Calculations on Na2TlRhCl6 [R3] with r2SCAN + spin-orbit coupling yield a valence spin splitting of 12 meV, a valence spin splitting coefficient α of 0.13 eV Å, a conduction spin splitting of 0.00 meV and a conduction spin splitting coefficient α of 0.09 eV Å. With r2SCAN + spin-orbit coupling, we obtain for ZnSb2O6 [No. 162] a valence spin splitting of 0.00 meV, a valence spin splitting coefficient α of 0.00 eV Å, a conduction spin splitting of 0.00 meV and a conduction spin splitting coefficient α of 0.00 eV Å. With r2SCAN + spin-orbit coupling, we obtain for C16H8Br2O4 [No. 15] a valence spin splitting of 0.00 meV, a valence spin splitting coefficient α of 0.00 eV Å, a conduction spin splitting of 0.00 meV and a conduction spin splitting coefficient α of 0.00 eV Å. With r2SCAN + spin-orbit coupling, we obtain for C14H12ClIN2O3 [No. 2] a valence spin splitting of 0.00 meV, a valence spin splitting coefficient α of 0.00 eV Å, a conduction spin splitting of 0.00 meV and a conduction spin splitting coefficient α of 0.00 eV Å. Calculations on Li4GeSe4 [No. 63] with r2SCAN + spin-orbit coupling yield a valence spin splitting of 0.00 meV, a valence spin splitting coefficient α of 0.00 eV Å, a conduction spin splitting of 0.00 meV and a conduction spin splitting coefficient α of 0.00 eV Å. Calculations on C12H8N4O [No. 43] with r2SCAN + spin-orbit coupling yield a valence spin splitting of 0.00 meV and a conduction spin splitting of 0.00 meV. With r2SCAN + spin-orbit coupling, we obtain for C3H4N2O2 [C2/c] a valence spin splitting of 0.00 meV, a valence spin splitting coefficient α of 0.00 eV Å, a conduction spin splitting of 0.00 meV and a conduction spin splitting coefficient α of 0.00 eV Å. Calculations on Na2SnTeO6 [P-31c] with r2SCAN + spin-orbit coupling yield a valence spin splitting of 0.00 meV, a valence spin splitting coefficient α of 0.00 eV Å, a conduction spin splitting of 0.00 meV and a conduction spin splitting coefficient α of 0.00 eV Å. With r2SCAN + spin-orbit coupling, we obtain for Cd2BaSb2 [No. 164] a valence spin splitting of 0.00 meV, a valence spin splitting coefficient α of 0.00 eV Å, a conduction spin splitting of 0.00 meV and a conduction spin splitting coefficient α of 0.00 eV Å. With r2SCAN + spin-orbit coupling, we obtain for Li3BS3 [No. 62] a valence spin splitting of 0.00 meV, a valence spin splitting coefficient α of 0.00 eV Å, a conduction spin splitting of 0.00 meV and a conduction spin splitting coefficient α of 0.00 eV Å. Calculations on C15H15N5O2 [P-1] with r2SCAN + spin-orbit coupling yield a valence spin splitting of 0.00 meV, a valence spin splitting coefficient α of 0.00 eV Å, a conduction spin splitting of 0.00 meV and a conduction spin splitting coefficient α of 0.00 eV Å. With r2SCAN + spin-orbit coupling, we obtain for RuSe2 [P21/m] a valence spin splitting of 0.00 meV, a valence spin splitting coefficient α of 0.00 eV Å, a conduction spin splitting of 0.00 meV and a conduction spin splitting coefficient α of 0.00 eV Å. With r2SCAN + spin-orbit coupling, we obtain for Sr3Si2B6O16 [No. 2] a valence spin splitting of 0.00 meV, a valence spin splitting coefficient α of 0.00 eV Å, a conduction spin splitting of 0.00 meV and a conduction spin splitting coefficient α of 0.00 eV Å. Calculations on Rb6OBr4 [No. 167] with r2SCAN + spin-orbit coupling yield a valence spin splitting of 0.00 meV, a valence spin splitting coefficient α of 0.00 eV Å, a conduction spin splitting of 0.00 meV and a conduction spin splitting coefficient α of 0.00 eV Å. Calculations on LuBaLiO3 [No. 63] with r2SCAN + spin-orbit coupling yield a valence spin splitting of 0.00 meV, a valence spin splitting coefficient α of 0.00 eV Å, a conduction spin splitting of 0.00 meV and a conduction spin splitting coefficient α of 0.00 eV Å. Calculations on Rb2PdI3F [Amm2] with r2SCAN + spin-orbit coupling yield a valence spin splitting of 0.00 meV, a valence spin splitting coefficient α of 0.11 eV Å, a conduction spin splitting of 0.00 meV and a conduction spin splitting coefficient α of 0.11 eV Å. Calculations on C16H10AgClN4O6 [No. 2] with r2SCAN + spin-orbit coupling yield a valence spin splitting of 0.00 meV, a valence spin splitting coefficient α of 0.00 eV Å, a conduction spin splitting of 0.00 meV and a conduction spin splitting coefficient α of 0.00 eV Å. With r2SCAN + spin-orbit coupling, we obtain for FeWGe [No. 216] a valence spin splitting of 12 meV, a valence spin splitting coefficient α of 0.22 eV Å, a conduction spin splitting of 0.00 meV and a conduction spin splitting coefficient α of 0.17 eV Å. With r2SCAN + spin-orbit coupling, we obtain for GaKI2 [No. 8] a valence spin splitting of 16 meV, a valence spin splitting coefficient α of 0.36 eV Å, a conduction spin splitting of 0.00 meV and a conduction spin splitting coefficient α of 0.14 eV Å. Calculations on ScTlSe2 [No. 166] with r2SCAN + spin-orbit coupling yield a valence spin splitting of 0.00 meV, a valence spin splitting coefficient α of 0.00 eV Å, a conduction spin splitting of 0.00 meV and a conduction spin splitting coefficient α of 0.00 eV Å. With r2SCAN + spin-orbit coupling, we obtain for ZrTe3O8 [No. 206] a valence spin splitting of 0.00 meV, a valence spin splitting coefficient α of 0.00 eV Å, a conduction spin splitting of 0.00 meV and a conduction spin splitting coefficient α of 0.00 eV Å. With r2SCAN + spin-orbit coupling, we obtain for C14H14BrNO5 [No. 4] a valence spin splitting of 0.00 meV and a conduction spin splitting of 0.00 meV. Calculations on Pb2O3 [No. 62] with r2SCAN + spin-orbit coupling yield a valence spin splitting of 0.00 meV, a valence spin splitting coefficient α of 0.00 eV Å, a conduction spin splitting of 0.00 meV and a conduction spin splitting coefficient α of 0.00 eV Å. Calculations on WMoTe2Se2 [P-6m2] with r2SCAN + spin-orbit coupling yield a valence spin splitting of 180 meV and a conduction spin splitting of 25 meV. Calculations on ZnICl [No. 65] with r2SCAN + spin-orbit coupling yield a valence spin splitting of 0.00 meV, a valence spin splitting coefficient α of 0.00 eV Å, a conduction spin splitting of 0.00 meV and a conduction spin splitting coefficient α of 0.00 eV Å. With r2SCAN + spin-orbit coupling, we obtain for CdLiAsS4 [No. 82] a valence spin splitting of 0.00 meV and a conduction spin splitting of 0.00 meV. Calculations on Cr2TlRbO8 [No. 147] with r2SCAN + spin-orbit coupling yield a valence spin splitting of 0.00 meV, a valence spin splitting coefficient α of 0.00 eV Å, a conduction spin splitting of 0.00 meV and a conduction spin splitting coefficient α of 0.00 eV Å. With r2SCAN + spin-orbit coupling, we obtain for Cs4AsH [No. 15] a valence spin splitting of 0.00 meV, a valence spin splitting coefficient α of 0.00 eV Å, a conduction spin splitting of 0.00 meV and a conduction spin splitting coefficient α of 0.00 eV Å. With r2SCAN + spin-orbit coupling, we obtain for HfRb3S3 [No. 12] a valence spin splitting of 0.00 meV, a valence spin splitting coefficient α of 0.00 eV Å, a conduction spin splitting of 0.00 meV and a conduction spin splitting coefficient α of 0.00 eV Å. With r2SCAN + spin-orbit coupling, we obtain for NaTlAgCl3 [P21/m] a valence spin splitting of 0.00 meV, a valence spin splitting coefficient α of 0.00 eV Å, a conduction spin splitting of 0.00 meV and a conduction spin splitting coefficient α of 0.00 eV Å. With r2SCAN + spin-orbit coupling, we obtain for Na3IO4 [Pmn21] a valence spin splitting of 13 meV and a conduction spin splitting of 23 meV. With r2SCAN + spin-orbit coupling, we obtain for La2SiO5 [No. 15] a valence spin splitting of 0.00 meV, a valence spin splitting coefficient α of 0.00 eV Å, a conduction spin splitting of 0.00 meV and a conduction spin splitting coefficient α of 0.00 eV Å.